Computed values

compound & method & remark & result \\
\hline
gas-phase electron-impact dissociative ionization Ru(CO)$_{2}$(N$_{2}$) + e⁻ → N$_{2}$⁺ + Ru(CO)$_{2}$ + 2e⁻ & r²SCAN-D4//ωB97X-D3(BJ) & not checked against measurements & thermodynamic threshold (T = 0 K) 16.56 eV \\
gas-phase SnH(OH)3 fragmentation yielding SnH(OH)2 and OH & CCSD(T)//ωB97X-D3(BJ) & not checked against measurements & bond dissociation energy D_0 4.01 eV \\